DFT results

Task: estimate the PBEsol result for Na2CdPbO4 in I-42m (remark: doubtful).
Answer: hole mass (harmonic mean over directions) 0.908 m_e

Task: estimate the PBEsol+D3(BJ) result for CdAlSbSe in R3m.
Answer: hole mass (harmonic mean over directions) 0.174 m_e

Q: What does r2SCAN give for Cd1 F6 Rb2 Zn1 in Fm-3m (remark: doubtful)?
A: The hole mass (harmonic mean over directions) is 1.093 m_e.

Q: What does r2SCAN give for O10 Pb4 Zr3 in I4/mmm?
A: The hole mass (harmonic mean over directions) is 0.632 m_e.

Q: What does WC give for CsF3 in R-3m (remark: doubtful)?
A: The hole mass (harmonic mean over directions) is 8.850 m_e.

Q: What does r2SCAN give for Al1 Ga1 Ni4 Sb2 Zr4 in I-4 (remark: doubtful)?
A: The hole mass (harmonic mean over directions) is 1.383 m_e.

Q: What does r2SCAN give for Cd1 Mg1 S2 Se1 Sn1 in Cm?
A: The hole mass (harmonic mean over directions) is 0.514 m_e and the energy of mixing from MgCdSnS3 and MgCdSnSe3 in the P3m1 structure is 5.456 meV/atom.

Task: estimate the WC result for O4 Pb2 Si1 in I4/mmm.
Answer: hole mass (harmonic mean over directions) 0.850 m_e